DFT results

At the HSE06 hybrid DFT level, Si incorporated on the Ga sublattice in Ba2 Ga1 Nb1 O6 in Fm3̄m, No. 225 (remark: further charges may be stable) shows a transition level above valence band (+1/0) of 4.05 eV and a transition level below conduction band (+1/0) of 0.76 eV.